Simulation summary

* PbTi3 [P63/mmc], ε_biax = +2.4% in the (0001) plane: PBEsol calculated electronic band gap 0.00 eV
* NbZr2N3 [P-3m1], in the Ti2NbN3 lattice: optB88-vdW calculated electronic band gap 0.00 eV
* In3B3N4P2 [P3m1]: rev-vdW-DF2 calculated electronic band gap 0.00 eV
* SiGe2N4 [P21/m], ε_biax = +2% in the (010) plane: HSE06@PBE calculated electronic band gap 3.95 eV
* TiTaRuCu [F-43m], at 6 GPa: optB88-vdW calculated electronic band gap 0.00 eV
* MoO3, 2D sheet: rSCAN calculated electronic band gap 1.95 eV
* SrGeO2, 2D sheet: PBE calculated electronic band gap 2.31 eV
* Mg3Zn4O7 [R3m], R3m order with 29% unlike pairs: SCAN calculated electronic band gap 1.61 eV